Simulation summary

When GaMe3 adsorbed on α-cristobalite SiO2(101) with 2.4 OSiMe3 and 2.4 OH per nm² (molecularly adsorbed at 0.61 per nm²) is calculated with RPA+rSE@PBEsol//r2SCAN+rVV10 (remark: not checked against measurements; distant slab atoms move, so it may depend on the cell's size; one of several forms of this termination), the adsorption energy (negative if bound) is -0.65 eV.
When CH2NH2 adsorbed on the (111) facet of CoSi2 with Si as the terminating layer is calculated with RPBE//rev-vdW-DF2 (remark: the same calculation in rev-vdW-DF2 missed its lab check), the formation energy (against CH4(g), NH3(g) and H2(g)) is 1.58 eV.
We ran scalar-relativistic r2SCAN on an isolated system of one neutral boron atom and one neutral chlorine atom (lowest state found, referenced to the free atoms) (remark: not checked against measurements) and found that its interaction energy (0.3 Å apart) is 922.3 eV, its interaction energy (0.35 Å apart) is 641.5 eV, its interaction energy (0.4 Å apart) is 457.9 eV, its interaction energy (0.45 Å apart) is 335.8 eV, its interaction energy (0.5 Å apart) is 253.2 eV and its interaction energy (0.6 Å apart) is 155.4 eV.
When the dissociative attachment process e + WH6 → H⁻ + WH5 in the gas phase is calculated with PBE0-D3(BJ)//ωB97X-D3(BJ) (remark: not checked against measurements), the thermochemical threshold energy at 0 K is 2.09 eV.
When gaseous CH3C(CH2)NC(CH3)NC(CH3)CH3 (N2 bath gas at 100 Pa, reactant at 10 Pa) is calculated with unimolecular rate theory on CCSD(T)//PBE0-D3(BJ) (remark: the same calculation in ωB97M-V missed its lab check on main-group rates; faster routes may be missing), the log10 of an upper bound on the total one-step unimolecular decomposition rate in s⁻¹ (100 °C) is -26.0, the log10 of an upper bound on the total one-step unimolecular decomposition rate in s⁻¹ (200 °C) is -16.2, the log10 of an upper bound on the total one-step unimolecular decomposition rate in s⁻¹ (300 °C) is -9.8, the log10 of an upper bound on the total one-step unimolecular decomposition rate in s⁻¹ (400 °C) is -5.3 and the temperature at which an upper bound on the total one-step unimolecular decomposition rate reaches 0.01 s⁻¹ is 500 °C.
We ran RPBE//rev-vdW-DF2 on Ru(CH3C(CH)CHC(CH2)CH3)* on Ru(10-15) (remark: the same calculation in rev-vdW-DF2 missed its lab check) and found that its formation energy (against Ru(s), CH4(g) and H2(g)) is 6.51 eV.
We ran r2SCAN+rVV10 on the ligand transfer F* + HI → I* + HF, which hands I to a top Zn atom (originally bonded to 4 F and 1 O) on fluorinated wurtzite ZnO(10-10), with 11.9 F per nm² (1.34 nm² cell) (remark: not checked against measurements; the surface is metastable, as it has a lower form) and found that its adsorption energy before reaction (negative if bound) is -0.44 eV, its reaction energy (from the separated reactants to the separated products) is -0.80 eV, its reaction energy (from the separated reactants to the adsorbed products, before desorption) is -1.06 eV and its desorption energy of the gaseous product is 0.26 eV.
We ran rev-vdW-DF2 on BH3 adsorbed on the Mo(111) surface (remark: this method missed its lab check on binding energies) and found that its harmonic free energy of adsorption at 10 Pa (200 °C) is -1.67 eV, its harmonic free energy of adsorption at 10 Pa (300 °C) is -1.43 eV and its harmonic free energy of adsorption at 10 Pa (400 °C) is -1.18 eV.
When wurtzite AlN with Sc on an Al site and O on an N site, paired, at the 180° domain wall on (10-10) (zigzag inversion domain boundary (IDB*), charge state q = +1, defect at fractional coordinates (0.333, 0.667, 0) and (-0.333, 0.333, 0) of the non-polar parent cell, one defect per 93 Å² of wall, planar wall motion) is calculated with HSE06 on r2SCAN+rVV10 geometries (remark: not checked against measurements; uncorrected for its images' field, which can attract the wall), the highest overall climb for the wall to pass the defect (easier direction) is 3.278 eV and the highest overall climb for the wall to pass the defect (harder direction) is 3.308 eV.
When the gas-phase dissociation SiMe3(nBu) → SiMe2(nBu) + CH3 is calculated with PBE0-D3(BJ)//ωB97X-D3(BJ) (remark: not checked against measurements), the bond dissociation energy at 0 K is 3.80 eV.
We ran ωB97M-V//ωB97X-D3(BJ) on gaseous BF(NH2) (name: amidofluoroboron) and found that its B 2s share of the extra electron's orbital in the relaxed anion is 38 %, its B 2p share of the extra electron's orbital in the relaxed anion is 32 %, its H 1s share of the extra electron's orbital in the relaxed anion is 6 %, its F 2p share of the extra electron's orbital in the relaxed anion is 5 %, its share of the extra electron's orbital in the relaxed anion that lies outside the free atoms' occupied shells is 15 % and its root-mean-square radius of the extra electron's orbital in the relaxed anion is 1.9 Å.
We ran LAK on r2SCAN geometries on a Zn atom (bonded to 4 O at 1.94 to 2.09 Å) (the lower in coupling of 2 such) in amorphous InGaZnO_x (In/Ga/Zn molar ratio 1/1/4) (melt-quench model no. 3, without defects) (remark: such values missed their lab check; a learned potential made the glass) and found that its quadrupole coupling C_Q of ⁶⁷Zn is 17.8 MHz.